1. AgGd$_{15}$Ca$_8$O$_{32}$ (C2/m): r2SCAN meta-GGA average volume per atom 16.3 Å3/atom